RPBE//rev-vdW-DF2 predicts that C2H2* dissociation to 2 CH* on Ru(0001) pre-covered with 3.9 O atoms/nm² (supercell area of 1.02 nm²) has a forward activation barrier from the adsorbed reactant of 0.89 eV, a transition-state energy relative to the separately adsorbed products of 0.83 eV and a transition-state destabilisation relative to the clean surface, both energies referenced to the gas (positive = less stable) of 0.65 eV.

rev-vdW-DF2 gives the dissociation of adsorbed Mo(CH2CHCHCH2)2 into adsorbed Mo(CH2CHCHCH2)(CH2CHCHCH) and H on Mo(110) (remark: this method missed its lab check; the barrier may be far too high, as the path may not begin at the reactant's lowest pose) a forward activation barrier from the adsorbed reactant of 0.96 eV.